DD-PBE0 on HSE06 geometries gives In on Hf's site in HfO2 in Pca21 (charge -2, spin 1/2, about C1 symmetry, nucleus: O with 3 Hf at 2.09 to 2.20 Å and 1 In at 2.41 Å, 2.41 Å from the atom with the most spin) (remark: this charge is never the stable one; the electron may be partly the host's own) a ¹⁷O isotropic hyperfine coupling constant of -40.9 MHz, an anisotropic part b of the ¹⁷O hyperfine interaction (A∥ = a_iso + 2b) of -3.05 MHz, a ¹⁷O quadrupolar coupling constant C_Q of -1.18 MHz and a spin-up minus spin-down electron count in the atom's Voronoi cell of 0.035 electrons.